Hf₉C₂N₈ (space group P-1) | DFT-r2SCAN | enthalpy of formation -1.7 eV/atom
Ag₃Mg₂AsO₆ (space group C2/m) | DFT-r2SCAN | enthalpy of formation -1.6 eV/atom